Computed values

Crystal; Space group; System; Functional; Remark; Result
monoclinic zirconia; -; C in an interstitial position (C_i), μ_tot(q = 0) = 0 μB, μ_tot(q = -1) = 1 μB, q = 0 in a metastable atomic configuration; r²SCAN; "one charge is never the lowest (negative U); such energies were too low in their lab check"; vertical photoionization energy (electron release from charge -1) 2.64 eV
polar o-phase (Pca21) ZrO2 (001) layer between two grounded Si-terminated WSi2 (001) contacts; -; 8 cation planes thick, tetragonal WSi2 strained to fit the film, abrupt single-domain model, polarization counted from cubic fluorite, polarized from bottom to top, with one O moved from the film's outermost layer into the electrode at the bottom interface, one per 53 Å², neutral cell, planes counted from the interface that the polarization points away from; r²SCAN+rVV10; not checked against measurements; "mean cation Bader charge in cation plane 7 2.67 e; mean cation Bader charge in cation plane 8 2.40 e"
a shorted capacitor of wurtzite Al0.67Sc0.33N (0001) between Ru(0001) electrodes; -; 8 cation planes thick, ordered alloy with zigzag chains of the rarer cation, hcp Ru strained to fit the film, abrupt single-domain model, with 2/3 N added for each outermost cation at its top interface, polarized away from the top interface; PBEsol with a finer k-mesh on r²SCAN+rVV10 geometries; the same calculation in HSE06 missed its lab check; "electron barrier (interface that the polarization points away from) 2.02 eV; electron barrier (interface that the polarization points toward) 1.31 eV; hole barrier (interface that the polarization points away from) 0.62 eV; hole barrier (interface that the polarization points toward) 1.33 eV"
h-BN; P63/mmc; O on N's site next to O on N's site, at the measured lattice, charge -1, spin 1/2, about C1 symmetry, nucleus: B with 1 O at 1.40 Å and 2 N at 1.46 to 1.50 Å, 2.14 Å from the atom with the most spin; DD-PBE0 on HSE06 geometries; -; "isotropic ¹¹B hyperfine coupling a 4.88 MHz; axial ¹¹B hyperfine coupling b (A∥ = a + 2b) 6.80 MHz; quadrupole coupling eQVzz/h of ¹¹B 3.34 MHz; net spin on the atom (in its Voronoi cell) 0.110 electrons"
interstitial H near the interface of HfO2/SiO2 on Si(001); -; 1.3 Å into the amorphous SiO2 from interface 1, the upper (001) face of Si against SiO2, bonded to 1 Si at charge +1, bonded to 1 Si at charge -1; r²SCAN; "one site in one model; its rebonding leaves an atom further out short of a bond; not converged with the cell's size; the same calculation in HSE06 missed its lab check"; effective correlation energy U (charge 0) -0.21 eV
aqueous cleavage of the Si-O bond of Si(SiH3)3-OH (a cluster model of silicon) by acid hydrolysis with H3O⁺; -; 3 additional explicit H₂O, etchant at 1 mol L⁻¹, alternative pathway (direct, no adduct) rather than the lowest found; PBE0-D3(BJ)/SMD//B3LYP-D4; "this method missed its lab check; probably too high, as the hydronium must stay beside the bond"; Gibbs energy barrier at 25 °C (largest rise from the reactants or any minimum reached first) 82.8 kJ/mol
elementary step SiH2I2(ads) → SiHI2(ads) + H(ads) on CsCl-structured RuSi(110) terminated by both Ru and Si, at PF3 precoverage of 3.1 nm⁻²; -; surface cell area 0.97 nm²; harmonic transition-state theory on optB88-vdW//rev-vdW-DF2; the same calculation in rev-vdW-DF2 missed its lab check on clean surfaces' barriers; "log10 of the backward rate constant in s⁻¹ (300 °C, per site at unit coverages) 4.4; log10 of the reaction probability per collision from the gas (300 °C, if the layer doesn't block it) 0.0"
reaction Ru(PhEt)(chd)(g) + 1/2 O2(g) → Ru(s) + PhEt(g) + C6H6(g) + H2O(g); -; PhEt: ethylbenzene, chd: 1,3-cyclohexadiene; r²SCAN+rVV10//rev-vdW-DF2; this method missed its lab check, putting depositions too far uphill; "electronic reaction energy -3.31 eV; reaction free energy with each gas at 1 bar (200 °C) -4.55 eV; reaction free energy with each gas at 1 bar (300 °C) -4.80 eV; reaction free energy with each gas at 1 bar (400 °C) -5.05 eV"
inward diffusion of O at the TiN(100) surface; -; adsorbed oxygen at 5.6 atoms per nm² (4 per cell), only the most loosely bound atom leaving the adlayer, from its most favorable surface site to its most favorable site at most 2.15 Å below the surface; rev-vdW-DF2; "not checked against measurements; metastable, as a structure with a displaced host atom lies lower; a lower route may have been missed"; "overall barrier (without zero-point energy) 2.70 eV; zero-point correction to the barrier 0 eV; rate prefactor (300 °C) 1.8e+12 s⁻¹"
ZB gallium arsenide; -; N-on-As substitution complexed with a vacancy on the As sublattice (NAs–VAs), total magnetization (μB): 0 for q = +1, 1 for q = 0; HISS; "one charge is never the lowest (negative U); from an extrapolated curve; such barriers missed their lab check, and real ones can be far lower"; classical capture barrier from the configuration-coordinate curves (electron capture at charge +1) 0.01 eV
HfSiO4; I41/amd; Y on Hf's site next to Y on Hf's site, charge 0, spin 1, about C2h symmetry, nucleus: O with 1 Si at 1.60 Å and 2 Hf at 2.13 to 2.29 Å, 2.67 Å from the atom with the most spin, mean of 4 alike; HSE06; -; "isotropic ¹⁷O hyperfine coupling a -1.32 MHz; axial ¹⁷O hyperfine coupling b (A∥ = a + 2b) -4.19 MHz; net spin on the atom (in its Voronoi cell) 0.045 electrons; net s spin on the atom (in its PAW sphere) 0.001 electrons; net p spin on the atom (in its PAW sphere) 0.041 electrons"
Ge-O bond breaking in the cluster Ge(GeH3)2(OH)-OGeH3, modelling the native oxide of germanium, by HF in aqueous solution; -; associative attack at 1 molar etchant, with 3 more water molecules included explicitly; r²SCAN-D4/SMD//B3LYP-D4; "this method missed its lab check; the change with temperature is unreliable"; log10 of the Eyring rate per bond in s⁻¹ (80 °C, 1 mol/L of etchant) 4.8
monoclinic P21/c HfO2 with 6.25% cation-site Sr doping and 3.12% of O sites vacant for charge compensation; -; +2% biaxial strain relative to the polar phase's (001) plane, lowest-energy orientation for this phase, one Hf30Sr2O62 SQS cell; PBEsol; not checked against measurements; calculated band gap (counting any defect levels) 3.51 eV
CuAu-ordered Ga0.5Al0.5As; -; Fe in an interstitial position (Fe_i), atomically ordered alloy; DD-RSH-CAM; -; "distance from the Fe atom to its nearest neighbour, As (charge +2) 2.49 Å; distance from the Fe atom to its nearest neighbour, Ga (charge +1) 2.56 Å; distance from the Fe atom to its nearest neighbour, Ga (charge 0) 2.56 Å"
a free-standing (11-20) film of 10 cation layers cut from α (corundum, R-3c) Ga2O3; -; indexed on a 5.0 × 5.0 × 13.4 Å cell, bare; r²SCAN+rVV10; "not checked against measurements; the k-mesh can miss a band edge"; electron affinity (from the bulk band edge, mean of both faces) 4.84 eV
a single Si adatom on Ta(100); -; -; r²SCAN+rVV10; -; "distance to the nearest Ta atom (at the easiest hop's saddle) 2.46 Å; height above the clean surface's outermost atom (at the easiest hop's saddle) 1.47 Å; Bader charge (at the easiest hop's saddle) -0.67 e; magnitude of its Hirshfeld spin moment (at the easiest hop's saddle) 0.00 μB"
C; Fd-3m; W on C's site, charge -1, 1 unpaired electron, no free-carrier scattering, 1e20 defects/cm³, 300 K, relaxation-time approximation; r²SCAN + T-matrix and Boltzmann transport; "this method missed its lab check on dopants that give free carriers; leaves out scattering by the defect's spin or reorientation; rough, as its electronic state depends on the k-points; the force constants are rough"; "phonon frequency (below which 50% of the heat is carried) 13 THz; phonon mean free path (below which 50% of the heat is carried) 100 nm"
ZrSi2 (zirconium disilicide); Cmcm; F bound to the Zr vacancy, 1-fold Si-coordinated F, matrix Si moved away from the lattice positions; RPBE on rescaled r²SCAN geometries; not checked against measurements; "binding energy of interstitial F to the vacancy (positive if they attract, without zero-point energy) 1.37 eV; binding energy of interstitial F to the vacancy (positive if they attract, with zero-point energy from r2SCAN) 1.37 eV"
the reaction MoCp(CO)2(NO)* → Mo(cyclo[CCHCHCHCH])(CO)2(NO)* + H* on Mo(321) precovered with 10.8 H per nm²; -; 1.67 nm² cell; harmonic transition-state theory on optB88-vdW//rev-vdW-DF2; "the same calculation in rev-vdW-DF2 missed its lab check on clean surfaces' barriers; an adsorbed state may be short-lived; may be too fast, as any rise to the separated fragments isn't counted"; "log10 of the forward rate constant in s⁻¹ (200 °C) -4.5; log10 of the forward rate constant in s⁻¹ (300 °C) -1.6; log10 of the forward rate constant in s⁻¹ (400 °C) 0.5"
amorphous GaZnO_x (Ga/Zn = 1/5); -; O atom (bonded to 1 Ga and 3 Zn at 1.95 to 2.11 Å), defect-free, melt-quenched sample 3; LAK on r²SCAN geometries; "such values missed their lab check; a learned potential made the glass"; quadrupole coupling C_Q of ¹⁷O 1.97 MHz
thermal atomic layer deposition of TiSi2 from Ti(C6H6)2 followed by SiH2Cl2 on the Si/Ti-terminated (131) surface of C54-TiSi2 (indexed with a < b < c); -; doses: 10 Pa for 2 s then 100 Pa for 10 s, with 5 s purges; a mean-field microkinetic model on r²SCAN+rVV10//rev-vdW-DF2 (worse than guessing on published processes); "this model missed its lab check; the model has no sink for the precursor's carbon, so any that stays limits growth; saturation is unsure, as dense layers rebuild the surface; no growth of TiSi2, with solid SiC favoured; that may be false, as this functional puts deposition too far uphill"; "net Si growth per cycle (100 °C) 0.00 atoms/nm²; net Ti growth per cycle (100 °C) 0.00 atoms/nm²; net Si growth per cycle (200 °C) 0.00 atoms/nm²; net Ti growth per cycle (200 °C) 0.00 atoms/nm²; net Si growth per cycle (300 °C) 0.00 atoms/nm²; net Ti growth per cycle (300 °C) 0.00 atoms/nm²"
the third transition state in the aqueous cleavage of the Si-N bond of Si(NHSiH3)2(NH2)-NH2 (a cluster model of silicon nitride) by H3PO4; -; "3 further explicit waters, etchant at 1 mol/L, associative path; at this point: Si-N breaks"; ωB97M-V/SMD//B3LYP-D4; -; "Si-N Wiberg bond order (bond to the leaving group) 0.12; intrinsic atomic orbital charge on the central Si 1.80 e; intrinsic atomic orbital charge on the leaving N -0.86 e"
BaTiO3 (perovskite, 8 f.u. cell, 1 Mg in place of Ti, 2 La in place of Ba); -; most stable configuration found, cell and ions fully relaxed, Cm symmetry; r²SCAN+rVV10; not checked against measurements; "share of O in the valence band edge 0.98; share of Ti in the conduction band edge 0.91; share of O in the conduction band edge 0.07"
adsorbate-free W(110) surface; -; ordered monolayer of the phosphonic acid C6H2F5O3P (R-PO(OH)2 → RPO3H* + ½ H2, R = pentafluorophenyl), 3.54 molecules per square nanometre, with 2 in the computational cell; rev-vdW-DF2; "this kind of calculation missed its lab check; such tilts were far too large"; mean tilt of the tails from the surface normal 7 degrees